First-principles data

At the HISS level, extra Na atom at an interstitial site near the SiO2/Si3N4 interface (distance to interface 2 = 4.4 Å, in a-Si3N4, CN(N) = 4 at q = +1, CN(N) = 4 at q = -1) (remark: one site in one model; the same calculation in HSE06 missed its lab check) shows a transition level above valence band of amorphous Si3N4 (+1/-1) of 2.80 eV.